DFT results

DFT (PBEsol) gives a single Mo adatom on Mo(110) under 1.5% of biaxial tension (remark: not checked against measurements) a lowest hopping diffusion barrier of 0.602 eV. RPBE predicts that an adsorbed Cu monomer on S-modified Rh(111) (¼ ML S) (remark: not checked against measurements; the added element's arrangement is assumed) has a lowest hopping diffusion barrier of 0.215 eV. DFT (PBEsol) predicts that an individual Ti atom on the (110) surface of Cu (remark: the same calculation in r2SCAN+rVV10 missed its lab check on barriers; the adatom is metastable, as it's lower once it enters or rearranges the surface) has a lowest hopping diffusion barrier of 0.138 eV, a hopping diffusion barrier E_hop along the next-easiest direction after the easiest of 1.715 eV and an exchange-mechanism migration barrier of the adatom at the surface of 0.107 eV. r2SCAN+rVV10 gives an individual W atom on the (111) surface of Au (remark: this method missed its lab check on barriers; the adatom is metastable, as it's lower once it enters or rearranges the surface) a lowest hopping diffusion barrier of 0.060 eV and an exchange-mechanism migration barrier of the adatom at the surface of 0.273 eV. RPBE predicts that an isolated Al adatom on Al(111) with 0.25 ML of Ge substituted into the surface layer (remark: not checked against measurements; the added element's arrangement is assumed) has a lowest hopping diffusion barrier of 0.110 eV and an exchange-mechanism migration barrier of the adatom at the surface of 0.171 eV. DFT (PBEsol) predicts that a lone Mo adatom on two epitaxial Au monolayers strained to the in-plane lattice of the underlying Ru(0001) (remark: not checked against measurements; the added element's arrangement is assumed) has a lowest hopping diffusion barrier of 0.382 eV. r2SCAN+rVV10 predicts that an individual C atom on the (111) surface of Pd (remark: this method missed its lab check on barriers; the slab's magnetism may be an artefact) has a lowest hopping diffusion barrier of 0.640 eV. r2SCAN+rVV10 predicts that a single Ni adatom on bare NiAl(110) (remark: this method missed its lab check on barriers) has a lowest hopping diffusion barrier of 0.422 eV. DFT (PBEsol) predicts that a single Cu adatom on Ta(110) under 1.5% of biaxial compression (remark: not checked against measurements) has a lowest hopping diffusion barrier of 0.324 eV. RPBE gives a single Cu adatom on W(110) with 0.25 ML Sb substituted into the top layer (remark: not checked against measurements; the added element's arrangement is assumed) a lowest hopping diffusion barrier of 0.619 eV and an exchange-mechanism migration barrier of the adatom at the surface of 0.727 eV. RPBE gives a single Au adatom on bare Ti-terminated TiN(111) (remark: the same calculation in r2SCAN+rVV10 missed its lab check on barriers; the program warned about an electronic state; the slab's magnetism may be an artefact) a lowest hopping diffusion barrier of 0.110 eV. HSE06//r2SCAN+rVV10 gives the Cu adatom on single-layer 1T-PtSe2 (remark: the same calculation in r2SCAN+rVV10 missed its lab check on barriers; may depend on the cell and k-mesh) a lowest hopping diffusion barrier of 0.137 eV. HSE06//r2SCAN+rVV10 predicts that the Mo adatom on single-layer 1T-HfS2 (remark: the same calculation in r2SCAN+rVV10 missed its lab check on barriers; assumes that the spin changes freely along the path) has a lowest hopping diffusion barrier of 1.425 eV. rev-vdW-DF2 predicts that a single Cu adatom on H-terminated Si(111) (one H per surface Si atom) (remark: the same calculation in r2SCAN+rVV10 missed its lab check on barriers; the adatom is metastable, as it's lower once it enters or rearranges the surface) has a lowest hopping diffusion barrier of 0.066 eV. DFT (PBEsol) predicts that a single Pt adatom on bare β-Si3N4(0001) (remark: the same calculation in r2SCAN+rVV10 missed its lab check on barriers; the surface is metastable, as it has a lower form) has a lowest hopping diffusion barrier of 2.505 eV. HSE06//r2SCAN+rVV10 gives a single Co adatom on bare GaAs(110) (remark: the same calculation in r2SCAN+rVV10 missed its lab check on barriers; it lies within the top layers, so is no ordinary adatom; assumes that the spin changes freely along the path) a lowest hopping diffusion barrier of 0.215 eV and a hopping diffusion barrier E_hop along the next-easiest direction after the easiest of 0.773 eV.